## tin dioxide (SnO$_2$) in P3$_2$21, (0001)-oriented surface, 6.4 Å thick film
PBE results
electron affinity: 6.56 eV
measured: SnO2 (P42/mnm): electron affinity 4.3 eV

## lanthanum yttrium oxide (LaYO$_3$) in R32
HSE06@PBE results
computed smallest direct gap: 5.953 eV

## lead bromide (PbBr$_2$) in Pnma, nanosheet, number of layers: 2
LDA results
remark: doubtful
hole mass (harmonic mean over directions): 1.264 m_e

## hafnium titanate (HfTiO$_4$) in P2/c, (001)-oriented surface, 10.2 Å thick film
RPBE results
remark: doubtful: it includes the strain energy of another functional's geometry
surface energy: 0.88 J/m²

## Re2AlB2 in Cmmm, neutral Al vacancy, 25-atom cell, from the pure elements
PET-OMAD-S (machine-learned potential) results
defect formation energy: 1.30 eV

## Al$_5$Ta$_3$ in Pmmm, neutral missing Al atom (site 1 of 4), tantalum-rich, 32 atoms/cell
r2SCAN results
defect formation energy: 2.08 eV

## H$_2$MnO$_2$ in C2/m, Bi on the Mn site, 1 in every 6 substituted
rev-vdW-DF2 results
lattice constant a: 5.973 Å
lattice constant b: 3.450 Å
lattice constant c: 4.587 Å
mean distance from the doped site to its 6 nearest neighbours: 2.502 Å
change in volume per atom: 7.668 %

## IrRu$_2$ in Immm, (100)-oriented surface, 8.1 Å thick film
RPBE results
work function: 3.91 eV

## MoTaW$_2$Se$_8$, nanosheet
PBE results
energy of mixing from WMoSe4 and WTaSe4 as such sheets: 7.121 meV/atom

## beta-zirconium monosilicide in Cmcm
LDA results
remark: doubtful: it includes the strain energy of another functional's geometry
energy of formation: -1.05 eV per atom
measured: ZrSi (phase not stated): formation enthalpy -155 kJ/mol (298 K)

## ReVS₃Te in Pmn2₁, no. 31, 2D sheet, 1 layer thick
SCAN results
hole mass (harmonic mean over directions): 2.053 m_e

## HfCo$_2$Si$_2$ in I4/mmm
MACE-MPA-0 (machine-learned potential) results
energy of formation: -0.76 eV per atom

## MgCdSTe in P3m1, (11-20) surface, 8.6 Å film
SevenNet-0 (machine-learned potential) results
surface energy: 0.23 J/m²

## CdNiTiTe4, sheet
PBE results
lattice constant a: 3.817 Å
height between the outermost atoms: 10.74 Å

## SnPbSe$_2$Te in R3m
rVV10 results
energy of formation: -0.30 eV per atom

## IrSi$_2$, slab model of the (111) surface, approximately 10 Å thick, with Ge on the outermost Si sites
PBEsol results
mean distance to the nearest neighbour: 2.438 Å
height between the outermost atoms: 8.375 Å
distance from a replaced site to the nearest atom of the rest of the film: 2.479 Å